Simulation summary

Task: estimate the r2SCAN meta-GGA result for Np3ZrP4 (space group Cmmm).
Answer: Bader partial charge averaged over Np sites 1.58 e, Bader partial charge averaged over Zr sites 1.81 e and Bader partial charge averaged over P sites -1.64 e

Task: estimate the r2SCAN meta-GGA result for Pt3In8Ga (space group Pm-3m).
Answer: reflectivity (450 nm) 63 %, reflectivity (550 nm) 65 %, reflectivity (633 nm) 57 % and reflectivity (650 nm) 57 %

Q: What does r2SCAN meta-GGA give for Al2CS (space group I-42d)?
A: The basal-plane hole effective mass is 0.76 m₀ and the effective mass of holes in the c direction is 1.1 m₀.

Task: estimate the r2SCAN meta-GGA result for W2Rh3Pt3 (space group Pm) (remark: metallic, and in good metals electrons carry most of the heat).
Answer: ratio of bulk modulus to shear modulus 2.77, longitudinal sound velocity 5.04 km/s, transverse sound velocity 2.49 km/s, mean sound velocity v_m 2.79 km/s, Θ_D 340 K and minimum lattice thermal conductivity κ_min 0.93 W m⁻¹ K⁻¹